{"formula": "NiAs-type NiBi", "sg": "P63/mmc", "xc": "r2SCAN meta-GGA", "shear modulus [GPa]": 42, "elastic modulus [GPa]": 110}
{"formula": "CaO3Si-walstromite", "xc": "r2SCAN meta-GGA", "shear modulus [GPa]": 43, "elastic modulus [GPa]": 110}